Calculated properties

hybrid DFT (HSE06) run on alpha-Al2O3 (R-3c), Mg on Al's site next to interstitial H, charge +1, spin 1/2, about C1 symmetry, nucleus: Al with 6 O at 1.85 to 1.95 Å, 1.92 Å from the atom with the most spin (remark: this charge is never the stable one) finished: quadrupole coupling constant C_Q(²⁷Al) = 3.97 MHz, EFG asymmetry parameter η = 0.68, net spin within the atom's Voronoi cell = -0.005 electrons, site-projected net spin of s character (PAW sphere) = -0.002 electrons, p-projected spin magnetization within the atom's PAW sphere = -0.004 electrons, N_d↑ − N_d↓ in the atom's PAW sphere = -0.001 electrons